First-principles data

Crystal & Symmetry & Case & observed & Method & Remark & Result \\
\hline
LaYAl2O6 & R32 & +2% biaxial strain in the (0001) plane, other dimensions held & - & DFT-PBE & - & hole effective mass (harmonic mean over directions) 0.989 m₀; strain energy per atom 11.87 meV/atom; mean biaxial stress (tension positive) 8.842 GPa \\
Cd1 Hg1 S4 Zn2 & P3m1, #156 & at 4 GPa & - & r2SCAN+D3(BJ) & - & hole effective mass (harmonic mean over directions) 0.417 m₀ \\
Al1 In1 S3 & P6$_{3}$/mmc, #194 & - & - & DFT-PBEsol & - & hole effective mass (harmonic mean over directions) 0.778 m₀; Voigt–Reuss–Hill shear modulus 32.45 GPa; VRH-averaged elastic modulus E 86.38 GPa; elastic tensor component C$_{11}$ 121.3 GPa; elastic tensor component C$_{12}$ 84.13 GPa \\
RbPb2I5 & I4/mcm & - & - & DFT-PBEsol & - & hole effective mass (harmonic mean over directions) 0.895 m₀ \\
scandium orthotantalate & P-4m2, #115 & in the unit cell of YTaO$_{4}$ & - & DFT-r2SCAN & doubtful & hole effective mass (harmonic mean over directions) 1.742 m₀ \\
Cd1 In2 O6 Zn2 & R3m, #160 & -1.6% isotropic strain within the (11-20) plane & - & DFT-PBEsol & - & hole effective mass (harmonic mean over directions) 1.081 m₀; strain energy per atom 3.744 meV/atom; mean biaxial stress (tension positive) -2.586 GPa \\
Al1 Ga1 In1 P3 & P3m1, #156 & - & - & optB88-vdW & - & hole effective mass (harmonic mean over directions) 0.263 m₀ \\
Na2 Nb1 O6 Ta1 & R3, #146 & - & - & DFT (LDA) & doubtful & hole effective mass (harmonic mean over directions) 3.088 m₀ \\
Al2 In1 N4 Sc1 & I-4, #82 & - & - & DFT-PBE & doubtful & hole effective mass (harmonic mean over directions) 1.603 m₀ \\
RbK5Cl6 & C2/m & - & - & PBE+D3 & - & hole effective mass (harmonic mean over directions) 1.791 m₀ \\
vacancy-ordered double perovskite rubidium hexachlorotellurate(IV) & - & -1.2% isotropic strain within the (001) plane & - & DFT (LDA) & doubtful & hole effective mass (harmonic mean over directions) 1.262 m₀ \\
As1 Nb1 Se8 Tl6 & P-43m, #215 & -1% isotropic strain within the (001) plane & - & DFT-PBE & - & hole effective mass (harmonic mean over directions) 1.001 m₀; strain energy per atom 0.852 meV/atom; mean biaxial stress (tension positive) -0.386 GPa \\
Mg4 O7 Zn3 & Imm2, #44 & +1% isotropic strain within the (010) plane & - & DFT-PBE & doubtful & hole effective mass (harmonic mean over directions) 2.109 m₀ \\
tetragonal zircon bismuth vanadium tetraoxide & - & uniaxial strain ε = +1.2% along [110] & - & GLLB-SC & - & hole effective mass (harmonic mean over directions) 0.885 m₀ \\
Al5 N6 Y1 & P-3m1, #164 & - & - & DFT-PBEsol & doubtful: the gap is so narrow that the bands may be inverted & hole effective mass (harmonic mean over directions) 0.473 m₀ \\
Ca1 O2 Sn1 & P4mm, #99 & - & - & r2SCAN+rVV10 & doubtful & hole effective mass (harmonic mean over directions) 1.129 m₀ \\
Cu1 F2 H2 Lu1 & R3m, #160 & - & - & DFT (LDA) & - & hole effective mass (harmonic mean over directions) 0.792 m₀ \\
Au8 O3 S1 & P-42m, #111 & - & - & DFT-PBEsol & - & hole effective mass (harmonic mean over directions) 0.255 m₀ \\
Mo3 S4 Se4 W1 & Cm, #8 & - & - & PBE+D3(BJ) & - & hole effective mass (harmonic mean over directions) 0.817 m₀ \\
B3 Ga1 N2 P2 & R3m, #160 & - & - & GFN1-xTB (tight binding) & - & hole effective mass (harmonic mean over directions) 0.345 m₀ \\
Ge2 N4 Si1 & P2$_{1}$/m, #11 & under +4.5% shear between [001] and [010] & - & DFT-PBE & - & hole effective mass (harmonic mean over directions) 1.379 m₀; strain energy per atom 5.681 meV/atom; shear component of the stress tensor 3.364 GPa \\
Al2GeSiO7 & Cm & +1% biaxial strain in the (001) plane & - & DFT-PBE & doubtful & hole effective mass (harmonic mean over directions) 2.822 m₀ \\
BaGe2O5 & P-1 & - & - & LAK & - & hole effective mass (harmonic mean over directions) 2.670 m₀ \\
fluorite TiO2 & Fm-3m & - & TiO2 (anatase, I41/amd): hole mass 0.8 m_e (298 K) & r2SCAN+SOC & - & hole effective mass (harmonic mean over directions) 0.571 m₀ \\